DFT results

AM05 gives InZnRhO4 in Imma a directional harmonic mean hole mass ⟨1/m<sub>h</sub>*⟩⁻¹ of 1.981 m_0.
rVV10 gives Sn<sub>3</sub>TeSe<sub>5</sub> in R3 (-1.5% biaxial strain in the (0001) plane) a lowest zone-center optical phonon frequency (negative if imaginary) of 47.81 cm^-1.